LDA run on AgHf2 in I4/mmm, fixed Ti2Ag cell finished: density of states within about 0.2 eV of the Fermi energy = 0.648 states/eV per atom, ⟨vF⟩ = 4.376 10⁵ m/s
MACE-MPA-0+D3(BJ) (machine-learned potential) run on CdHgZn5Te7 in R3m (remark: without LO-TO splitting) finished: highest phonon wavenumber at q = 0 (without LO–TO splitting) = 186 1/cm
PBEsol run on CdSr2P2 in Cmc2_1 (remark: doubtful) finished: static relative permittivity = 17
WC run on SnNiZr4 in I422 (remark: doubtful: it includes the strain energy of another functional's geometry) finished: enthalpy of formation = -0.3 eV atom⁻¹